Simulation summary

We ran r2SCAN on Ti₄MoSi₄ [P4₁2₁2] and found that its atomic volume is 14.8 Å³ per atom.
We ran r2SCAN on Ga₂WN₄ [Fd3̄m] and found that its atomic volume is 10.8 Å³ per atom.